Computed values

crystal; symmetry; functional; average DOS within approximately ±0.2 eV of the Fermi level [states/eV per atom]
C₄Ta₂VW; Cmmm; r²SCAN; 0.432